Relaxed structures from a DFT study of an O vacancy near the interface of SiO2 on the polar faces of Al0.25Ga0.75N

They can include metastable forms and reference structures, such as a clean host or a free molecule. Learned potentials proposed many of the starting structures, and made any amorphous part.

A periodic cell (Al20Ga59H6N75O72Si33, charge +2), relaxed in r2SCAN:
265
Lattice="11.4786 0 0 -0.4415 11.4701 0 0.8757 -0.6175 24.9292" pbc="T T T"
N 2.321 8.845 0.412
N 8.557 7.07 0.453
N 3.383 5.773 0.605
N 4.583 11.043 0.582
N 9.465 4.101 0.693
N 6.299 4.853 0.707
N 0.231 6.419 0.658
N 5.526 7.929 0.7
N 7.711 10.229 0.73
N 1.852 0.408 0.811
N 10.329 1.052 0.828
N 1.058 3.37 0.786
N 10.74 9.522 0.774
N 7.224 1.882 0.908
N 4.149 2.678 0.914
Ga 1.97 7.03 1.249
Ga 10.352 7.663 1.216
Ga 4.094 9.266 1.24
Ga 3.686 0.849 1.325
Ga 2.816 3.992 1.345
Ga 11.221 4.687 1.345
Ga 8.088 5.326 1.347
Ga 7.298 8.432 1.341
Al 1.038 10.055 1.254
Ga 6.762 0.059 1.396
Al 0.556 1.628 1.404
Ga 9.027 2.331 1.421
Al 5.071 6.162 1.362
Al 9.444 10.782 1.361
Ga 5.909 3.137 1.526
N 5.041 6.193 3.246
N 2.004 6.996 3.219
N 10.3 7.686 3.179
N 4.128 9.2 3.202
N 1.107 9.964 3.159
N 9.433 10.756 3.237
N 6.781 0.052 3.304
N 3.725 0.835 3.266
N 0.614 1.622 3.264
N 8.993 2.372 3.34
N 2.824 3.992 3.286
N 11.195 4.673 3.266
N 8.058 5.407 3.266
N 7.204 8.444 3.255
N 5.919 3.188 3.412
Ga 10.786 9.479 3.844
Ga 1.938 0.31 3.868
Ga 10.333 1.077 3.925
Ga 4.12 2.644 3.942
Ga 1.054 3.408 3.924
Ga 9.432 4.167 3.947
Al 3.284 5.728 3.895
Ga 0.195 6.461 3.878
Ga 8.558 7.19 3.919
Al 5.451 7.962 3.871
Al 2.39 8.744 3.874
Ga 7.679 10.243 3.936
Ga 4.57 11.002 3.934
Ga 7.224 1.852 3.981
Al 6.333 4.95 3.95
N 1.944 0.323 5.8
N 10.331 1.083 5.846
N 1.013 3.423 5.848
N 6.341 4.955 5.823
N 3.251 5.737 5.788
N 0.206 6.433 5.833
N 8.546 7.222 5.849
N 5.431 8.008 5.767
N 2.417 8.723 5.786
N 10.785 9.494 5.783
N 7.203 1.818 5.898
N 4.122 2.634 5.866
N 9.463 4.189 5.871
N 7.637 10.288 5.869
N 4.606 10.991 5.875
Al 1.947 6.966 6.421
Al 6.776 0.067 6.495
Ga 3.702 0.826 6.483
Ga 0.627 1.605 6.475
Ga 8.997 2.371 6.469
Ga 5.906 3.167 6.502
Ga 2.792 3.944 6.462
Al 11.206 4.676 6.458
Ga 8.099 5.439 6.536
Ga 5.023 6.229 6.518
Ga 10.327 7.727 6.47
Ga 7.192 8.483 6.511
Al 4.152 9.235 6.457
Ga 1.067 10.014 6.455
Ga 9.448 10.757 6.462
N 11.2 4.652 8.334
N 1.946 6.946 8.312
N 6.772 0.089 8.381
N 3.682 0.871 8.427
N 0.663 1.562 8.409
N 8.991 2.367 8.378
N 5.876 3.21 8.443
N 2.823 3.905 8.388
N 10.297 7.756 8.405
N 4.19 9.216 8.362
N 1.081 10.078 8.411
N 9.455 10.748 8.385
N 8.051 5.425 8.474
N 5.072 6.231 8.498
N 7.149 8.464 8.461
Ga 2.392 8.742 8.931
Ga 10.324 1.084 8.987
Ga 7.22 1.892 9.038
Al 4.127 2.66 8.953
Ga 9.435 4.149 9.034
Ga 3.284 5.672 9.047
Ga 0.138 6.448 8.954
Ga 7.674 10.266 9.015
Ga 4.57 11.027 9.04
Al 1.968 0.352 9.058
Ga 1.044 3.376 9.05
Al 6.333 4.935 9.148
Ga 8.534 7.225 9.115
Ga 10.796 9.522 9.094
Al 5.434 7.995 9.161
N 4.097 2.713 10.785
N 10.312 1.104 10.884
N 9.444 4.092 10.942
N 0.167 6.476 10.872
N 2.372 8.673 10.863
N 7.707 10.278 10.925
N 2.002 0.375 11.002
N 7.263 1.903 10.981
N 1.002 3.297 10.99
N 3.213 5.709 11.027
N 8.55 7.231 11.048
N 4.539 11.011 11.024
N 6.325 4.92 11.104
N 5.355 8.07 11.142
N 10.842 9.566 11.085
Al 1.885 6.941 11.217
Ga 6.805 0.099 11.529
Ga 3.812 0.991 11.524
Ga 11.208 4.661 11.54
Al 0.562 1.525 11.573
Al 9.031 2.354 11.567
Ga 5.829 3.07 11.597
Ga 1.192 10.04 11.607
Ga 9.447 10.818 11.56
Ga 2.76 3.877 11.665
Ga 8.171 5.398 11.677
Ga 7.23 8.525 11.692
Al 3.953 9.323 11.669
Ga 4.988 6.21 11.81
Ga 10.342 7.727 11.756
O 5.074 1.981 13.053
O 2.648 9.737 13.122
O 11.723 0.93 13.186
H 2.811 3.759 13.183
O 6.948 -0.082 13.297
O 9.318 2.115 13.256
O 11.392 5.151 13.273
H 10.546 7.847 13.27
O 8.694 5.278 13.395
O 7.538 8.895 13.458
O 5 6.091 13.637
O 9.098 11.018 13.734
Si 10.306 1.064 13.966
Si 7.511 10.39 14.04
Si 10.085 5.242 14.204
Si 5.209 2.284 14.665
O 3.273 7.725 14.682
Si 2.988 9.304 14.71
O 6.375 3.438 14.785
O 4.373 10.092 14.902
Si 4.146 6.378 14.975
O 3.742 2.721 15.19
O 10.144 3.985 15.214
O 3.001 5.24 15.198
O 10.106 6.539 15.216
O 10.633 1.443 15.502
O 5.647 1.035 15.582
O 1.153 3.235 15.644
O 6.929 10.458 15.561
Si 2.677 3.772 15.801
Si 5.39 10.927 15.841
O 7.762 5.579 15.943
O 1.88 9.591 15.863
Si 11.074 2.947 15.995
Si 7.119 4.067 16.091
Si 8.955 6.658 16.326
O 5.047 6.568 16.355
O 8.626 8.252 16.558
O 8.134 2.987 16.744
O 10.896 9.658 16.696
O 5.928 4.258 17.186
Si 0.951 9.421 17.196
O 4.916 10.559 17.34
O 2.9 3.878 17.379
Si 9.445 9.385 17.388
O 10.64 3.07 17.567
Si 5.583 5.758 17.691
O 8.561 10.722 17.667
O 9.468 6.194 17.801
O 1.095 7.971 17.956
Si 9.087 2.958 18.063
O 1.37 10.552 18.308
O 6.912 6.261 18.548
O 4.367 5.654 18.75
Si 3.083 4.661 18.751
Si 5.355 -0.415 18.868
O 8.929 1.588 18.883
O 9.842 8.918 18.904
Si 8.44 0.067 18.968
O 4.388 0.886 19.042
Si 8.424 5.747 18.954
O 8.579 4.137 19.072
O 1.799 5.597 19.067
O 6.857 0.044 19.188
Si 1.388 7.134 19.33
Si 1.641 -0.381 19.835
O 3.309 3.443 19.781
O 4.482 9.775 19.799
O 2.02 1.185 20.007
Si 3.505 1.866 20.003
O 2.619 7.863 20.097
Si 9.871 9.835 20.245
O 11.57 7.046 20.335
O 8.608 10.824 20.302
O 8.927 6.373 20.372
O 11.183 10.768 20.356
Si 3.313 9.169 20.737
O 2.195 10.329 20.868
Si 10.152 7.151 21.081
O 4.336 1.915 21.4
O 9.767 8.693 21.387
O 5.73 -0.271 22.109
O 3.758 8.753 22.288
Si 5.163 1.184 22.523
O 10.223 6.563 22.645
O 5.53 4.436 23.071
O 2.954 5.001 23.159
O 1.574 7.379 23.201
O 10.166 1.935 23.342
O 6.356 1.983 23.318
O 11.621 4.263 23.307
O 7.62 6.39 23.31
O 1.402 0.797 23.441
O 8.978 4.325 23.462
O 5 6.872 23.471
Si 2.72 8.433 23.53
O 7.084 8.861 23.461
O 10.004 10.215 23.47
Ga 1.316 5.626 23.636
O 1.97 9.874 23.631
Ga 5.932 10.532 23.62
O 8.074 -0.227 23.657
O 4.026 0.732 23.66
Si 4.39 5.319 23.731
Si 9.14 6.011 23.681
Ga 11.13 0.451 23.783
Si 10.386 3.423 23.847
Ga 6.973 3.673 23.767
Si 6.479 7.359 23.896
Si 8.495 9.942 23.937
Si 2.645 -0.041 23.982
H 1.923 2.74 24.691
H 11.578 8.942 24.678
H 8.074 1.198 24.813
H 5.129 2.062 24.831

A periodic cell (Al20Ga59H6N75O72Si33, charge +2), relaxed in r2SCAN:
265
Lattice="11.4786 0 0 -0.4415 11.4701 0 0.8757 -0.6175 24.9292" pbc="T T T"
N 8.499 7.108 0.539
N 4.408 10.982 0.546
N 0.137 6.433 0.632
N 2.24 8.823 0.56
N 0.935 3.353 0.749
N 9.343 4.108 0.65
N 3.252 5.773 0.692
N 5.406 7.845 0.663
N 1.728 0.393 0.752
N 10.184 1.024 0.766
N 7.079 1.837 0.761
N 6.21 4.865 0.763
N 10.631 9.543 0.788
N 7.51 10.255 0.764
N 4.015 2.654 0.906
Ga 6.594 0.049 1.338
Ga 3.551 0.824 1.296
Al 0.423 1.604 1.338
Ga 8.887 2.335 1.337
Ga 11.091 4.682 1.294
Ga 8.009 5.357 1.297
Ga 1.832 7.024 1.338
Ga 10.263 7.676 1.259
Ga 4.023 9.21 1.3
Al 0.934 10.052 1.26
Ga 2.681 3.959 1.36
Al 4.978 6.13 1.411
Ga 7.164 8.411 1.36
Al 9.289 10.78 1.363
Ga 5.801 3.126 1.461
N 3.611 0.821 3.242
N 0.5 1.61 3.212
N 11.094 4.666 3.232
N 7.966 5.408 3.247
N 10.215 7.684 3.207
N 4.041 9.178 3.242
N 1.003 9.962 3.169
N 9.315 10.746 3.229
N 6.652 0.058 3.257
N 8.872 2.363 3.271
N 2.718 3.977 3.29
N 4.936 6.178 3.281
N 1.896 6.981 3.273
N 7.085 8.431 3.268
N 5.819 3.171 3.362
Ga 10.683 9.481 3.843
Ga 1.826 0.31 3.852
Ga 10.215 1.079 3.879
Ga 7.116 1.844 3.945
Ga 4.027 2.628 3.916
Ga 0.941 3.393 3.896
Ga 9.326 4.157 3.903
Al 6.248 4.929 3.929
Al 3.186 5.707 3.915
Ga 0.088 6.438 3.893
Ga 8.456 7.177 3.91
Al 5.352 7.939 3.906
Al 2.288 8.739 3.889
Ga 7.551 10.242 3.908
Ga 4.463 10.999 3.926
N 1.853 0.316 5.788
N 10.235 1.08 5.803
N 4.04 2.62 5.847
N 0.927 3.411 5.825
N 9.378 4.174 5.837
N 6.256 4.933 5.809
N 3.166 5.717 5.801
N 0.118 6.416 5.841
N 8.453 7.209 5.84
N 5.341 7.988 5.791
N 2.328 8.711 5.795
N 10.689 9.487 5.777
N 7.535 10.28 5.844
N 7.114 1.807 5.868
N 4.514 10.98 5.869
Ga 0.528 1.599 6.441
Ga 8.906 2.364 6.441
Al 11.116 4.658 6.441
Al 1.864 6.948 6.421
Ga 10.233 7.712 6.449
Ga 0.975 10.001 6.435
Ga 9.347 10.756 6.425
Al 6.687 0.061 6.476
Ga 3.618 0.82 6.467
Ga 5.822 3.151 6.492
Ga 2.71 3.923 6.454
Ga 8.016 5.421 6.516
Ga 4.943 6.203 6.525
Ga 7.107 8.473 6.503
Al 4.065 9.222 6.457
N 11.129 4.635 8.317
N 1.881 6.928 8.311
N 9.366 10.748 8.347
N 6.698 0.082 8.36
N 3.611 0.861 8.42
N 0.578 1.556 8.373
N 8.916 2.359 8.351
N 5.806 3.195 8.439
N 2.763 3.887 8.387
N 10.214 7.736 8.379
N 4.114 9.199 8.361
N 0.998 10.054 8.391
N 7.983 5.407 8.457
N 5.005 6.209 8.506
N 7.077 8.453 8.451
Ga 0.066 6.436 8.928
Ga 2.319 8.721 8.921
Al 1.879 0.339 8.982
Ga 10.243 1.076 8.96
Ga 7.155 1.879 9.032
Al 4.067 2.65 8.963
Ga 0.98 3.365 9.024
Ga 9.365 4.135 9.021
Ga 10.689 9.505 9.033
Ga 7.595 10.258 8.998
Ga 4.51 11.005 9.018
Ga 3.218 5.655 9.059
Ga 8.457 7.204 9.1
Al 6.276 4.917 9.151
Al 5.369 7.979 9.158
N 4.058 2.676 10.815
N 11.581 6.469 10.834
N 1.911 0.343 10.918
N 10.259 1.096 10.858
N 9.402 4.077 10.932
N 2.3 8.662 10.869
N 7.639 10.274 10.904
N 7.229 1.889 10.967
N 0.97 3.286 10.961
N 8.487 7.213 11.033
N 10.73 9.546 11.015
N 4.491 10.986 11.009
N 6.296 4.903 11.105
N 3.162 5.695 11.052
N 5.308 8.055 11.129
Al 1.815 6.918 11.237
Ga 3.707 0.92 11.371
Ga 1.059 10.013 11.422
Ga 6.749 0.099 11.537
Al 0.51 1.526 11.516
Ga 11.171 4.651 11.504
Ga 9.375 10.819 11.537
Al 8.992 2.343 11.565
Ga 5.808 3.061 11.631
Ga 2.713 3.854 11.696
Ga 8.147 5.387 11.698
Ga 10.273 7.71 11.724
Ga 7.181 8.52 11.679
Al 3.91 9.292 11.697
Ga 4.964 6.199 11.808
O 11.756 0.958 13.138
O 5.248 2.116 13.145
H 2.778 3.705 13.213
O 11.512 5.169 13.211
H 10.539 7.863 13.223
O 2.87 9.598 13.176
O 6.986 -0.092 13.295
O 9.343 2.134 13.253
O 8.829 5.319 13.378
O 7.593 8.9 13.427
O 5.109 6.124 13.629
O 9.152 11.038 13.685
Si 10.358 1.095 13.944
Si 7.579 10.393 14.016
Si 10.228 5.269 14.177
Si 5.42 2.362 14.74
Si 3.201 9.311 14.768
O 6.587 3.51 14.881
O 3.521 7.754 14.915
Si 4.357 6.379 15.034
O 4.518 10.196 14.974
O 10.334 4.011 15.184
O 10.291 6.572 15.178
O 3.962 2.762 15.325
O 3.193 5.258 15.251
O 10.758 1.478 15.466
O 5.886 1.104 15.645
O 7.092 10.477 15.563
O 1.355 3.237 15.653
Si 2.862 3.803 15.873
O 2.053 9.639 15.875
Si 5.575 10.99 15.883
Si 11.262 2.966 15.964
O 8.004 5.587 16.001
Si 7.367 4.076 16.179
Si 9.184 6.695 16.33
O 5.339 6.509 16.362
O 8.831 8.288 16.55
O 11.102 9.683 16.736
O 8.389 2.988 16.803
Si 1.167 9.489 17.223
O 6.218 4.252 17.322
Si 9.633 9.424 17.394
O 5.152 10.597 17.401
O 10.894 3.105 17.549
O 3.035 3.965 17.462
Si 5.879 5.779 17.733
O 8.749 10.769 17.667
O 9.754 6.251 17.788
Si 9.365 2.996 18.106
O 1.394 8.088 18.063
O 1.589 10.657 18.294
O 7.201 6.32 18.573
Si 3.355 4.759 18.804
O 4.654 5.727 18.783
Si 5.576 -0.215 18.86
O 4.577 1.067 18.891
O 9.253 1.624 18.938
O 10.019 8.941 18.905
Si 8.662 0.135 18.975
Si 8.725 5.816 18.961
O 8.887 4.204 19.095
O 7.073 0.26 19.169
O 2.139 5.745 19.188
Si 1.706 7.269 19.438
Si 1.78 -0.233 19.786
O 2.179 1.33 19.883
Si 3.684 1.952 19.925
O 3.603 3.552 19.851
O 4.696 10.096 19.957
O 2.918 8.047 20.249
Si 10.068 9.887 20.221
O 11.306 10.931 20.243
O 9.219 6.503 20.345
O 8.745 10.797 20.29
O 11.889 7.102 20.409
Si 3.5 9.439 20.807
O 2.297 10.501 20.896
Si 10.452 7.207 21.111
O 4.445 1.738 21.329
O 10.179 8.787 21.391
O 4.036 9.159 22.434
O 6.277 0.103 22.524
Si 5.202 1.3 22.63
O 10.441 6.465 22.613
O 1.911 7.224 23.105
O 2.967 4.766 23.214
O 7.716 6.618 23.225
O 1.207 0.493 23.344
O 10.085 2.006 23.264
O 11.61 4.192 23.329
O 8.93 10.884 23.326
O 5.942 2.554 23.353
O 8.847 4.308 23.379
O 5.796 5.301 23.43
O 3.962 0.557 23.532
O 6.795 8.897 23.497
Ga 5.366 10.184 23.517
Ga 1.283 5.563 23.597
O 4.533 7.137 23.596
Si 2.958 8.298 23.642
Ga 10.874 0.468 23.726
Si 9.264 6.763 23.707
O 9.441 8.376 23.742
O 2.033 9.683 23.665
Si 10.229 3.504 23.77
Ga 7.081 3.952 23.764
Si 6.291 7.119 23.833
Si 2.536 -0.185 23.908
Si 4.219 5.43 23.887
Si 8.385 9.537 23.942
H 7.949 1.223 24.666
H 1.814 2.767 24.654
H 11.492 8.918 24.693
H 5.006 2.142 24.828

A periodic cell (Al20Ga59H6N75O72Si33, charge +1, net moment 1 μB), relaxed in r2SCAN:
265
Lattice="11.4786 0 0 -0.4415 11.4701 0 0.8757 -0.6175 24.9292" pbc="T T T"
N 2.282 8.836 0.448
N 8.467 7.182 0.474
N 4.584 11.007 0.59
N 9.386 4.151 0.663
N 6.229 4.879 0.72
N 3.292 5.732 0.682
N 0.145 6.443 0.672
N 5.424 7.95 0.694
N 1.849 0.407 0.84
N 7.202 1.878 0.834
N 1.02 3.392 0.819
N 10.732 9.56 0.82
N 7.766 10.316 0.817
N 10.352 1.123 0.894
N 4.118 2.685 0.924
Ga 10.284 7.706 1.225
Ga 6.773 0.069 1.35
Ga 3.699 0.847 1.303
Ga 11.139 4.696 1.322
Ga 8.018 5.395 1.251
Ga 1.897 7.021 1.263
Ga 7.231 8.514 1.335
Ga 4.047 9.27 1.274
Al 1.026 10.062 1.284
Al 0.569 1.655 1.44
Ga 8.993 2.383 1.386
Ga 2.773 3.974 1.4
Al 5.011 6.148 1.374
Al 9.468 10.852 1.424
Ga 5.894 3.155 1.486
N 8.024 5.446 3.228
N 1.96 7.008 3.24
N 10.263 7.718 3.196
N 4.092 9.214 3.234
N 1.087 9.979 3.19
N 6.757 0.079 3.285
N 3.713 0.846 3.264
N 0.612 1.642 3.299
N 8.96 2.399 3.325
N 2.799 3.997 3.331
N 11.159 4.687 3.263
N 4.998 6.215 3.262
N 7.15 8.481 3.261
N 9.429 10.792 3.291
N 5.898 3.2 3.392
Ga 1.932 0.327 3.876
Ga 10.312 1.122 3.925
Ga 4.109 2.652 3.936
Ga 1.021 3.433 3.936
Ga 9.383 4.203 3.917
Al 6.311 4.968 3.919
Al 3.25 5.743 3.904
Ga 0.15 6.476 3.873
Ga 8.51 7.214 3.898
Al 5.416 7.978 3.88
Al 2.36 8.753 3.891
Ga 10.766 9.499 3.862
Ga 7.652 10.274 3.925
Ga 4.558 11.02 3.926
Ga 7.199 1.87 3.962
N 1.93 0.338 5.814
N 6.318 4.97 5.808
N 3.226 5.754 5.8
N 0.179 6.449 5.839
N 8.518 7.243 5.842
N 5.408 8.023 5.78
N 2.395 8.736 5.806
N 10.767 9.511 5.803
N 10.311 1.111 5.853
N 7.183 1.835 5.891
N 4.106 2.647 5.87
N 0.989 3.443 5.863
N 9.436 4.211 5.859
N 7.615 10.309 5.87
N 4.59 11.006 5.879
Al 1.921 6.979 6.424
Al 6.758 0.086 6.489
Ga 3.69 0.841 6.482
Ga 0.609 1.623 6.471
Ga 8.974 2.395 6.457
Ga 5.89 3.183 6.489
Ga 2.775 3.957 6.456
Al 11.177 4.694 6.451
Ga 8.074 5.459 6.518
Ga 5.004 6.241 6.51
Ga 10.299 7.742 6.462
Ga 7.17 8.503 6.503
Al 4.133 9.252 6.458
Ga 1.048 10.03 6.46
Ga 9.426 10.78 6.452
N 11.182 4.667 8.332
N 1.928 6.959 8.32
N 6.757 0.106 8.38
N 3.67 0.886 8.431
N 0.648 1.576 8.41
N 8.975 2.383 8.372
N 5.863 3.225 8.439
N 2.81 3.917 8.387
N 10.277 7.77 8.404
N 4.175 9.23 8.368
N 1.066 10.092 8.42
N 9.438 10.767 8.383
N 8.034 5.441 8.465
N 5.058 6.244 8.499
N 7.132 8.48 8.462
Al 4.115 2.675 8.949
Ga 0.119 6.462 8.947
Ga 2.377 8.756 8.929
Ga 10.308 1.102 8.978
Ga 7.206 1.908 9.03
Ga 1.031 3.391 9.037
Ga 9.416 4.164 9.023
Ga 3.27 5.683 9.041
Ga 7.658 10.282 9.008
Ga 4.559 11.042 9.036
Al 1.956 0.368 9.051
Al 6.32 4.948 9.138
Ga 8.515 7.238 9.108
Ga 10.777 9.537 9.081
Al 5.42 8.007 9.157
N 4.09 2.725 10.785
N 10.304 1.119 10.88
N 9.436 4.102 10.932
N 0.155 6.489 10.867
N 2.361 8.685 10.866
N 7.696 10.29 10.922
N 1.994 0.388 10.997
N 7.257 1.914 10.978
N 0.997 3.309 10.979
N 3.204 5.72 11.026
N 8.538 7.242 11.046
N 4.535 11.023 11.023
N 6.321 4.929 11.097
N 5.345 8.078 11.148
N 10.829 9.578 11.077
Al 1.875 6.951 11.209
Ga 6.797 0.112 11.529
Ga 3.805 1 11.516
Ga 11.202 4.671 11.522
Ga 9.436 10.832 11.547
Al 0.555 1.541 11.561
Al 9.024 2.368 11.563
Ga 5.823 3.081 11.591
Ga 1.179 10.053 11.582
Ga 2.75 3.888 11.664
Ga 8.166 5.407 11.67
Ga 10.331 7.74 11.746
Ga 7.222 8.538 11.69
Al 3.945 9.335 11.67
Ga 4.982 6.212 11.803
O 5.078 1.981 13.047
O 2.685 9.758 13.121
O 11.729 0.96 13.18
H 2.799 3.769 13.182
O 6.963 -0.066 13.299
O 9.319 2.132 13.254
O 11.414 5.139 13.259
H 10.541 7.856 13.259
O 8.717 5.268 13.382
O 7.546 8.911 13.455
O 5.014 6.019 13.627
O 9.111 11.034 13.729
Si 10.313 1.085 13.961
Si 7.528 10.406 14.039
Si 10.11 5.237 14.189
O 3.304 7.695 14.593
Si 5.227 2.274 14.658
Si 3.038 9.277 14.686
O 6.408 3.414 14.773
O 4.434 10.039 14.9
Si 4.166 6.357 14.956
O 3.763 2.724 15.183
O 10.174 3.997 15.218
O 3.019 5.237 15.248
O 10.134 6.548 15.182
O 10.643 1.455 15.498
O 5.636 1.013 15.575
O 6.964 10.478 15.567
O 1.176 3.234 15.677
Si 2.705 3.758 15.833
Si 5.414 10.91 15.847
O 7.785 5.595 15.904
O 1.953 9.53 15.861
Si 11.09 2.952 16.008
Si 7.146 4.08 16.065
O 5.071 6.6 16.324
Si 8.986 6.669 16.295
O 8.687 8.27 16.534
O 8.155 3.013 16.743
O 10.989 9.633 16.687
O 5.944 4.284 17.143
Si 1.036 9.378 17.204
O 4.938 10.533 17.341
O 2.952 3.819 17.41
Si 9.528 9.387 17.37
O 10.649 3.068 17.576
O 8.672 10.745 17.64
Si 5.615 5.785 17.654
O 9.501 6.186 17.758
O 1.159 7.929 17.976
Si 9.093 2.976 18.074
O 1.5 10.52 18.283
O 6.945 6.295 18.493
O 4.413 5.667 18.72
Si 3.171 4.622 18.769
O 8.904 1.599 18.878
Si 8.452 5.783 18.925
O 9.918 8.912 18.88
Si 4.98 10.994 18.884
Si 8.518 0.046 18.958
O 4.52 0.864 19.077
O 8.599 4.172 19.07
O 1.878 5.544 19.086
O 6.944 -0.086 19.177
Si 1.437 7.075 19.351
Si 1.746 -0.369 19.795
O 3.489 3.428 19.804
O 4.515 9.713 19.799
O 2.141 1.191 19.96
Si 3.638 1.842 20.042
O 2.638 7.83 20.139
Si 9.994 9.851 20.209
O 11.263 10.84 20.245
O 8.924 6.492 20.303
O 11.605 6.916 20.319
O 8.715 10.817 20.28
Si 3.343 9.141 20.762
O 2.243 10.319 20.864
Si 10.197 7.143 21.063
O 10.024 8.727 21.356
O 4.407 1.832 21.463
O 5.754 -0.375 22.126
O 3.772 8.728 22.32
Si 5.259 1.093 22.583
O 10.115 6.502 22.594
O 5.366 4.212 23.203
O 1.606 7.313 23.194
O 6.45 1.898 23.341
O 11.481 4.273 23.263
O 2.775 4.751 23.29
O 10.163 1.916 23.365
O 8.775 4.137 23.367
O 7.363 6.246 23.351
O 1.516 0.858 23.46
O 4.721 6.671 23.504
O 8.528 8.298 23.536
O 7.611 10.744 23.498
Ga 1.191 5.58 23.645
Si 2.715 8.392 23.56
O 1.981 9.852 23.646
Ga 5.883 10.234 23.585
O 10.245 10.348 23.568
O 4.114 0.635 23.718
Ga 7.016 3.683 23.7
Si 8.934 6.719 23.671
Ga 11.249 0.581 23.848
Si 10.202 3.465 23.776
Si 4.22 5.104 23.812
Si 6.181 7.243 23.882
Si 2.69 -0.063 24.008
Si 8.803 9.819 23.979
H 8.024 1.248 24.738
H 1.918 2.76 24.722
H 11.57 9.029 24.727
H 5.08 2.107 24.84
